{"compound": "Y3Ni4In4", "space_group": "Immm", "method": "DFT (r2SCAN)", "Fermi-level density of states [per eV per atom]": 0.67}
{"compound": "triclinic Cs4B9Se9", "space_group": "P-1", "method": "r²SCAN+rVV10", "formation energy per atom [eV per atom]": -0.7}